{"compound": "Ba3Pt4Sn4", "space_group": "I-43m", "method": "r2SCAN", "energy of formation [eV per atom]": -0.82}
{"compound": "WPdYb2O6", "space_group": "C2/m", "method": "r²SCAN+U", "energy of formation [eV per atom]": -2.52}
{"compound": "MnCa3Sr4O8", "space_group": "R-3m", "method": "r²SCAN+U", "energy of formation [eV per atom]": -2.95}
{"compound": "Tl3Fr2Cl5", "space_group": "C2/m", "method": "r²SCAN+rVV10", "energy of formation [eV per atom]": -1.58}
{"compound": "V2PaTl3Se6", "space_group": "C2/m", "method": "r²SCAN+rVV10", "energy of formation [eV per atom]": -1.01}
{"compound": "Au2Nb4CN", "space_group": "P-3m1", "method": "r2SCAN", "energy of formation [eV per atom]": -0.58}
{"compound": "YbCs3Br6", "space_group": "P42/m", "method": "r²SCAN+rVV10", "energy of formation [eV per atom]": -2.05}
{"compound": "NpAgSr2S5", "space_group": "Cmc21", "method": "r2SCAN", "energy of formation [eV per atom]": -1.70}
{"compound": "YI3O9", "space_group": "P21/c", "method": "r2SCAN", "energy of formation [eV per atom]": -1.06}
{"compound": "Au8PdMg2", "space_group": "C2/m", "method": "r2SCAN", "energy of formation [eV per atom]": -0.34}
{"compound": "AuBaTe2", "space_group": "I-42d", "method": "r²SCAN+rVV10", "energy of formation [eV per atom]": -0.99}
{"compound": "YCu4Al2", "space_group": "I4/mmm", "method": "r2SCAN", "energy of formation [eV per atom]": -0.37}
{"compound": "La8P3OTe4", "space_group": "R-3m", "method": "r²SCAN+rVV10", "energy of formation [eV per atom]": -1.98}
{"compound": "Ga2AgPdSc4", "space_group": "R-3m", "method": "r2SCAN", "energy of formation [eV per atom]": -0.64}
{"compound": "SnBi2AgS5", "space_group": "Cmc21", "method": "r²SCAN+rVV10", "energy of formation [eV per atom]": -0.33}
{"compound": "MnFe6Si", "space_group": "Cmmm", "method": "r2SCAN", "energy of formation [eV per atom]": -0.05}